{"formula": "amorphous indium zinc oxide with an atomic In:Zn ratio of 1:1", "case": "In atom (neighbours O at 2.06, 2.11, 2.14, 2.26 and 2.38 Å; nearest metal In at 3.37 Å; 3.55 Å from the defect) at an O vacancy (charge +2; the missing O was bonded to 4 In; nearest metals In at 2.3 Å, In at 2.5 Å, In at 2.7 Å, In at 2.8 Å and Zn at 3.1 Å)", "xc": "HSE06 on r2SCAN geometries", "remark": "such values missed their lab check, which had only other elements; a learned potential made the glass; includes a lasting rearrangement of the glass", "¹¹⁵In nuclear quadrupole coupling constant (C_Q) [MHz]": 350, "η (EFG)": 0.74}
{"formula": "α-cristobalite SiO2(101) with a single-silanol density of 4.9 nm⁻²", "case": "band of the symmetric Ga-C stretch of CH3 bonded to Ga (mixed with the Ga-O stretch of O bonded to Ga and Si; motion of the slab's own bonds; 2 modes per cell) at the reacting site after the step O-H* + GaMe3 → O-GaMe2* + CH4, cell area 1.6 nm²", "xc": "r2SCAN+rVV10", "remark": "such values missed their lab check in r2SCAN+rVV10; the product may have lower forms; less sure, as it couples to atoms that were held", "harmonic vibrational frequency (intensity-weighted average) [cm⁻¹]": 552, "harmonic wavenumber after deuteration (H → D) [cm⁻¹]": 514}
{"formula": "InGaZnO4 (amorphous)", "case": "O atom (bonded to 2 Ga and 2 Zn; 2.76 Å from the defect) at interstitial H (charge +1; as a hydroxyl; nearest metals In at 2.5 Å, Zn at 2.5 Å, Zn at 2.5 Å, Ga at 2.8 Å and Zn at 3.1 Å)", "xc": "LAK on r2SCAN geometries", "remark": "such values missed their lab check; a learned potential made the glass", "nuclear quadrupole coupling constant C_Q of ¹⁷O [MHz]": 2.02}
{"formula": "monoclinic ZrO2", "sg": "P21/c", "case": "Sr on Zr's site next to Ti on Zr's site, in its lowest form at each charge", "xc": "HSE06 hybrid DFT", "remark": "the pair may not be bound; not checked against measurements", "relaxation volume in charge state -3 with the Fermi level at the valence band maximum [Å³]": 13.0, "relaxation volume for q = -3, EF at the CBM [Å³]": 14.7}